Computed values

## ScZrRuPt (F-43m), +2% biaxial strain in the (001) plane, other dimensions held
PBEsol results
calculated bandgap: 0.0 eV

## InGaAl₃N₅ (R3m)
PBE0 results
calculated minimum direct energy gap: 2.973 eV

## YScO₂S (P4mm)
r2SCAN results
formation energy from the elements: -3.4 eV atom⁻¹

## Zr₃TiP₂Se₄ (Pm)
rVV10 results
remark: without LO-TO splitting
highest phonon wavenumber at q = 0 (without LO–TO splitting): 360 cm^-1

## Ti₂TaAlC₂ (P6₃mc)
WC results
DOS near EF (about ±0.4 eV): 0.334 states/eV per atom

## V₃B₄ (Immm)
MS-PBEl results
formation energy from the elements: -0.8 eV atom⁻¹
expt.: formation enthalpy -486.6 kJ/mol (298 K)

## YScInGa (F4̄3m)
r2SCAN results
formation energy from the elements: -0.6 eV atom⁻¹

## SrGeP2O8 (C2/m), +1% uniaxial strain along [010], other dimensions held
r2SCAN results
avg. NN distance rNN: 1.646 Å
minimum first-shell distance around Ge: 1.826 Å
distance from Ge to its farthest first-shell neighbor: 1.902 Å